According to r²SCAN, TaAgAu2 (R3m) has an absorption of a small sphere in water (400 to 700 nm) of 21 μm²/μm³ and an absorption of a small sphere in water (700 to 1350 nm) of 2.9 μm²/μm³. According to r²SCAN+rVV10, GdCeSe<sub>4</sub>S<sub>2</sub> (Amm2) has a nearest neighbours (Se–Se) of 2.76 Å, a nearest neighbours (Ce–S) of 2.86 Å and a nearest neighbours (Gd–S) of 2.86 Å.